DFT results

TiNb2Mo3 (Cmm2) / MACE-MPA-0 (machine-learned potential) / ΔH$_{f}$: -0.03 eV atom⁻¹